{"compound": "cubic copper (Cu)", "space_group": "Fm-3m", "system": "Co_Cu–S_Cu defect pair, 108-site cell, d_pair = 2.36 Å, site-to-site distance 2.53 Å, 4 host neighbors in common", "method": "r2SCAN", "shortest S-Cu distance [Å]": 2.51, "displacement of S off the lattice site [Å]": 0.16}
{"compound": "theta-aluminum oxide", "system": "vacancy-silicon pair (v_O–Si_Al), charge 0, spin 1/2, on the Al site with 4 O at a mean 1.77 Å and the O site with 3 Al at a mean 1.79 Å, about C1 symmetry, nucleus: Si with 3 O at 1.70 to 1.75 Å and 1 Al at 2.45 Å, part of the defect, 3.27 Å from the atom with the most spin", "method": "DD-PBE0 on HSE06 geometries", "net spin on the atom (in its Voronoi cell) [electrons]": 0.152}
{"compound": "O diffusion along the coherent interface of W(001) with TiN(001)", "system": "lattices matched 1:1 by surface cells, in-plane rotation 0°, TiN lattice strained to fit by 5.9% and 5.9%", "method": "r2SCAN", "remark": "this method missed its lab check; an idealized interface", "energy of the substitutional O above the most stable state of O there [eV]": 1.35, "energy of the interstitial O above the most stable state of O there [eV]": 0.00}
{"compound": "amorphous Y2O3 network", "system": "reaction Y-O + HCl → Y-Cl + H-O of one molecule with one Y-O bond, at a 2.23 Å Y–O bond taken as representative, attacked Y coordinated to 6 O, leaving O to 4 Y at angles of 104°, 110° and 115° to the bond, FS", "method": "r2SCAN+rVV10", "remark": "a learned potential made the glass; other bonds change too; the molecule falls apart with no barrier; the attacked bond doesn't fully break", "Bader charge of the attacked Y [e]": 2.19, "Bader charge of the leaving O [e]": -1.42, "Bader charge of the molecule's Cl [e]": -0.77, "Bader charge of the transferred H [e]": 0.62}
{"compound": "amorphous In-Ga oxide (In:Ga = 1:2)", "system": "In atom (bonded to 6 O at 2.07 to 2.35 Å), defect-free, quenched sample 8", "method": "LAK on r2SCAN geometries", "remark": "such values missed their lab check, which had only other elements; a learned potential made the glass; the sign means little, as η is near 1", "quadrupole coupling C_Q of ¹¹⁵In [MHz]": 237}
{"compound": "hexagonal AlTi2N", "space_group": "P6_3/mmc", "system": "interstitial vanadium diffusion", "method": "r2SCAN", "magnetic moment of V (in the lowest state) [μB]": 1.80, "relaxation volume (in the lowest state) [Å³]": 12.8, "shortest V-Al distance (in the lowest state) [Å]": 2.31, "shortest V-Ti distance (in the lowest state) [Å]": 2.54}
{"compound": "a-InGaZnO4 model prepared by cooling at 3 K/ps", "system": "random O atom, pristine", "method": "r2SCAN with half a core hole", "remark": "such values missed their lab check; a learned potential made the glass", "centroid of the O K-edge absorption (over 528 to 548 eV, with 1 eV broadening, calibrated to ZnO's measured peak, mean over the 4 sites where it's bonded to 1 In, 1 Ga and 2 Zn) [eV]": 538.80, "centroid of the O K-edge absorption (over 528 to 548 eV, with 1 eV broadening, calibrated to ZnO's measured peak, mean over the 3 sites where it's bonded to 1 In and 3 Zn) [eV]": 538.74}
{"compound": "MoCl4 adsorbed on Si-terminated tetragonal MoSi2(112) precovered with 8.1 Cl per nm²", "system": "1.24 nm² cell", "method": "RPBE//rev-vdW-DF2", "remark": "the same calculation in rev-vdW-DF2 missed its lab check on clean surfaces; the surface itself rearranges; the layer has a lower arrangement that the search missed; may include a further rebuilding of the surface", "adsorption energy (negative if bound) [eV]": 0.20}
{"compound": "TiN(111), with a full layer of NH in the places of the next N", "system": "surface Ti atom (bonded to 3 N, and to F of the adsorbate; 0.7 Å above the adsorbate-free surface's top heavy atom) beside adsorbed atomic F, coverage 1.08 per nm²", "method": "PBEsol ΔSCF on r2SCAN+rVV10 geometries", "remark": "its lab check passed, but had no case like this; an idealized termination; a bond of the surface opens", "core-level Ti 2p3/2 binding-energy shift (relative to the substrate's own line) [eV]": 0.93}
{"compound": "monoclinic hafnia", "system": "sulfur-fluorine pair (S_O–F_O), energetically preferred configuration in each charge state", "method": "r2SCAN", "remark": "not checked against measurements", "lowest principal value of the elastic dipole (positive if it expands the crystal) (charge +1, Fermi level at the valence band top) [eV]": -2.2, "middle principal value of the elastic dipole (positive if it expands the crystal) (charge +1, Fermi level at the valence band top) [eV]": 9.0, "highest principal value of the elastic dipole (positive if it expands the crystal) (charge +1, Fermi level at the valence band top) [eV]": 19.7}
{"compound": "fluorinated rutile TiO2(110) in a reconstructed form, with terminal F and bridging F, after 5.2 O nm⁻² were each exchanged for 2 F", "system": "reaction O(surface) + 2 HF(g) → 2 F(surface) + H2O(g), 1.15 nm² surface cell", "method": "RPBE//r2SCAN+rVV10", "remark": "not checked against measurements; a rebuilt layer, which a real surface needn't reach; sensitive to the slab's thickness", "mean reaction energy (from 3.5 per nm² up to this coverage) [eV]": -0.80}
{"compound": "3C-SiC", "space_group": "F-43m", "system": "Mn on Si's site, 3C polytype, charge -1, spin 2, about Cs symmetry, nucleus: Si with 4 C at 1.86 to 1.90 Å, 3.07 Å from the atom with the most spin, mean of 4 alike, the lower in isotropic coupling's size of 2 such", "method": "HSE06", "remark": "the isotropic part lacks core polarization", "principal ²⁹Si hyperfine value (smallest in size) [MHz]": -6.66, "principal ²⁹Si hyperfine value (middle in size) [MHz]": -7.04, "principal ²⁹Si hyperfine value (largest in size) [MHz]": -8.60}
{"compound": "In-Ga-Zn oxide (amorphous, 1:1:4 metal atomic ratio)", "system": "Zn atom (bonded to 4 O; to 5 O without the defect; 1.98 Å from the defect) at an O vacancy (charge +2; the missing O was bonded to 1 Ga and 3 Zn; nearest metals Ga at 1.8 Å, Zn at 2.0 Å, Zn at 2.3 Å, Zn at 2.5 Å and Ga at 2.9 Å)", "method": "HSE06 on r2SCAN geometries", "remark": "such values missed their lab check; a learned potential made the glass", "quadrupole coupling C_Q of ⁶⁷Zn [MHz]": -30.2}
{"compound": "gallium(III) nitride (GaN)", "system": "nitrogen-boron pair (N_i–B_Ga), charge +3, Cs symmetry, local vibrational mode: the 4th highest of 13", "method": "r2SCAN", "harmonic wavenumber [cm-1]": 1032, "harmonic wavenumber (¹⁵N in place of ¹⁴N at the defect's N) [cm-1]": 1031, "harmonic wavenumber (¹⁰B in place of ¹¹B at the defect's B) [cm-1]": 1054}
{"compound": "initially clean Pd(111) after adsorption of 22.9 F atoms per nm²", "system": "0.79 nm² surface cell", "method": "r2SCAN+rVV10", "remark": "a rebuilt layer, which a real surface needn't reach; r2SCAN+rVV10's magnetism here may be an artefact", "number of broken back bonds in the cell": 41}
{"compound": "Al", "space_group": "Fm-3m", "system": "K migration by the vacancy mechanism, on Al's site, paired with a vacancy of Al", "method": "RPBE on r2SCAN geometries", "remark": "the same calculation in r2SCAN missed its lab check on differences between solutes", "activation energy of diffusion with equilibrium vacancies [eV]": 0.62, "activation energy of diffusion at a fixed vacancy concentration [eV]": 0.07}